Computed values

| compound | space group | case | functional | remark | result | measured |
|---|---|---|---|---|---|---|
| CsNaPdI2Br4 | I-4m2 | - | TPSS | - | CBM effective mass 0.17 m₀ | - |
| HfTaSe<sub>2</sub>Te<sub>2</sub> | Pm | 2D sheet, 1-layer slab | DFT-LDA | doubtful: it includes the strain energy of another functional's geometry | formation energy per atom -0.7 eV atom⁻¹ | - |
| GeBi2Te4 | R-3m | sheet, 1 layer | optB86b-vdW | - | ionization potential (IP) 5.3 eV | - |
| alpha-PbO | P4/nmm | 2D sheet, N = 3 layers | rev-vdW-DF2 | - | mean nearest-neighbor separation 2.339 Å; distance between the outermost atomic planes 12.72 Å; average interlayer spacing 5.160 Å | - |
| ScCu<sub>3</sub> | I4/mmm | - | GGA-PBE | - | average DOS within approximately ±0.2 eV of the Fermi level 0.474 states/eV per atom; average Fermi velocity 4.972 10⁵ m/s | - |
| CoNi<sub>3</sub>Si<sub>4</sub> | Pm | manganese-for-cobalt substitution, (100) biaxial strain ε<sub>∥</sub> = +2% (ordered-cell indexing), 1 of 4 sublattice sites | GGA-PBEsol | - | average DOS within approximately ±0.4 eV of the Fermi level 0.326 states/eV per atom; spin polarization around the Fermi energy -3.02 %; total magnetization of the cell 0.686 Bohr magnetons; largest atomic spin magnetic moment 0.603 Bohr magnetons | - |
| α-quartz GeO2 | P3221 | (0001) surface, 9.6 Å film | GGA-PBEsol | - | ionization potential (IP) 8.3 eV | - |
| SrAgSF | P4/nmm | (100) face, 4.0 Å thick film | GGA-PBEsol | - | EA 3.4 eV | - |
| θ-Al2O3 | C2/m | (001) surface, 21.9 Å film | PET-MAD-S 1.6 (machine-learned potential) | - | γ<sub>surf</sub> 1.7 J/m2 | Al2O3 (phase not stated): mean surface energy 0.905 J/m² (polycrystal) |
| Ga2AlP3 | I-4m2 | - | GGA-PBEsol | - | calculated largest energy gap near the Fermi level 1.473 eV; calculated HOMO-LUMO energy gap ΔE<sub>HL</sub> 1.473 eV | - |
| BaNiS2 | P4/nmm | (100) surface, 4.3 Å film | GGA-PBEsol | - | average DOS within approximately ±0.2 eV of the Fermi level 0.897 states/eV per atom | - |
| Au<sub>2</sub>PTe<sub>3</sub>I<sub>2</sub> | Pm | (001) biaxial strain ε<sub>∥</sub> = -1%, ordered-cell indexing | GGA-PBE | - | average DOS within approximately ±0.4 eV of the Fermi level 0.330 states/eV per atom | - |
| YCuOTe | P3m1 | - | MACE-MPA-0 (machine-learned potential) | without LO-TO splitting | top zone-centre optical mode 291 cm-1 | - |
| SiO2 | C2 | - | GGA-PBEsol | - | calculated largest energy gap near the Fermi level 5.698 eV; calculated HOMO-LUMO energy gap ΔE<sub>HL</sub> 5.698 eV | SiO2 (phase not stated): band gap 9.0 eV (indirect) |
| MgCdTe<sub>2</sub> | P3m1 | (11-20) face, 6.9 Å thick film | PET-OMat-S (machine-learned potential) | - | γ<sub>surf</sub> 0.2 J/m2 | - |
| MoW<sub>3</sub>S<sub>4</sub>Te<sub>4</sub> | - | 2D sheet | Stillinger-Weber (force field) | doubtful: the cell and its end members may not have kept one structure | enthalpy of mixing from the two-dimensional end members WSTe and MoSTe of the same structure type 0.066 meV atom⁻¹ | - |